Computed values

Compound & Case & Functional & Remark & Segregation energy from a substitutional site in bulk Ir (negative if bound) [eV] \\
\hline
Mg impurity at the Σ9 (221)[1$\bar{1}$0] symmetric tilt grain boundary in face-centered cubic Ir & substituting for Ir 1.7 Å from the boundary plane, one solute atom per 0.89 nm² & DFT-r2SCAN & this method missed its lab check & -0.04 \\